When RbAlSbH(112̄0) in R3m (17.5 Å film) is calculated with sX-LDA, the ionization potential is 4.0 eV.

When corundum-type In₂S₃ is calculated with PET-OMAD-S (machine-learned potential), the formation energy from the elements is -0.6 eV/atom. As measured, In2S3 (I41/amd) has a formation enthalpy of -85 kcal/mol (298 K).

We ran vdW-DF on YAsSe(010) in Pnma (3.9 Å film) and found that its CBM depth below vacuum is 4.8 eV.

When YScCSe(112̄0) in P6₃mc (7.2 Å film) is calculated with r²SCAN, the mean distance to the closest neighbouring atom is 2.321 Å, the film thickness (nucleus to nucleus) is 6.227 Å and the closest atom–atom distance is 2.107 Å.

We ran GGA-PBEsol on Mn substituting for Pt in VPt3 in Pm-3m (1 in 24) (remark: doubtful) and found that its mean density of states in a window of roughly ±0.4 eV centred on E_F is 0.995 states/eV per atom, its spin polarisation in the vicinity of the Fermi level is 63.73 %, its net spin magnetic moment per cell is 6.883 Bohr magnetons and its maximum site-projected spin moment is 2.968 Bohr magnetons.

We ran GGA-PBEsol on TiNb₃CN₃(112̄0) in R3m (6.2 Å film) and found that its mean density of states in a window of roughly ±0.2 eV centred on E_F is 0.542 states/eV per atom.

When GaAl3As3Sb in P3m1 is calculated with r²SCAN, the formation energy from the elements is -0.5 eV/atom.

We ran r²SCAN on Va(Zr) (q = 0) (next to 4 S and 2 Se) in a sheet of Zr₃S₂Se₄ (27-atom cell) (remark: doubtful) and found that its ionization potential is 6.5 eV.

We ran r²SCAN on the (10-10) surface of Y6MoSb2 in P-62m (7.0 Å film) and found that its mean density of states in a window of roughly ±0.2 eV centred on E_F is 0.566 states/eV per atom.

When Ga(In) (next to 3 As and 1 P) in CuPt-ordered InP₀.₅As₀.₅ (1 in 14) is calculated with MACE-MPA-0 (machine-learned potential), the substitution energy E_sub is -0.3 eV.

We ran BEEF-vdW on Va(Ga) (q = 0) (site 3 of 4) in YZr₂Ga₉ in P4/mmm (24-atom cell) and found that its mean density of states in a window of roughly ±0.4 eV centred on E_F is 0.367 states/eV per atom.

When Hg substituting for Ga (4-fold site) in Sr2Ni4Ga3Sn in C222 (1 in 9) is calculated with r²SCAN, the mean density of states in a window of roughly ±0.4 eV centred on E_F is 0.569 states/eV per atom.

When Ba(Cs) (18-fold site) in Cs₆Fe₂O₅ in Cm (1 in 12) is calculated with r²SCAN+rVV10 (remark: doubtful: the moment doesn't fit the electron count, so bands are partly filled on this k-mesh), the net spin magnetic moment per cell is 0.555 Bohr magnetons and the maximum site-projected spin moment is 3.445 Bohr magnetons.

When Y₃Bi₂S in P3̄m1 is calculated with SevenNet-0 (machine-learned potential), the second-order elastic constant C44 is 35.37 GPa, the ν (Hill average) is 0.359, the longitudinal sound speed in the polycrystalline material is 3.541 km s⁻¹, the aggregate shear-wave velocity V_S is 1.663 km s⁻¹ and the Θ_D (elastic) is 183.9 K.

We ran HSE on the (001) surface of FeCo3Ge in Cmcm (4.0 Å film) and found that its WF is 4.3 eV.

We ran r²SCAN on Ag₂S₃(100) in Fdd2 (15.0 Å film) and found that its mean distance to the closest neighbouring atom is 2.228 Å, its film thickness (nucleus to nucleus) is 14.49 Å and its closest atom–atom distance is 2.039 Å.

When a neutral Sn interstitial in ZrTi2SnS8 in P2/m (24-atom cell, from the pure elements) is calculated with r²SCAN+D3(BJ)-ATM, the E_form is 0.5 eV.

We ran HSE on Co₅Si(110) in P4/mmm (7.3 Å film) (remark: doubtful: it includes the strain energy of another functional's geometry) and found that its surface energy γ is 1.5 J m-2.

When Ga(Hf) (q = 0) (14-fold site) in Hf₆CuGa₂ in P6̄2m (27-atom cell, from the pure elements) is calculated with rev-vdW-DF2 (remark: doubtful: it includes the strain energy of another functional's geometry), the E_form is -0.2 eV.

We ran HSE on Cr substituting for Ca in titanite-type CaGe2O5 in C2/c (1 in 4) and found that its lattice parameter a is 6.469 Å, its b lattice parameter is 8.751 Å, its unit-cell edge length c is 6.926 Å, its doped-site bond distance d_avg, averaged over the 7 nearest neighbours is 2.378 Å and its relative variation of the volume per atom is -2.007 %.

When Hf₄AuGaN₂(112̄0) in P6̄m2 (6.4 Å film) is calculated with r²SCAN, the WF is 3.4 eV.

When Lu₂Pt(010) in Pnma (9.2 Å film) is calculated with r²SCAN, the WF is 3.3 eV.

We ran GGA-PBEsol on MnPt₃Sb₈ in R3̄ (remark: not the ground state) and found that its total magnetic moment per atom is 0.2 μ_B/atom.

We ran r²SCAN on W₂Ru₃Co₃ in P6̄m2 and found that its lattice parameter a is 5.311 Å and its unit-cell edge length c is 4.189 Å.